crystal & space group & system & functional & theoretical energy gap [eV] \\
\hline
GeSi5C6 & P3m1 & on the lattice of SnSi5C6 & r2SCAN & 2.13 \\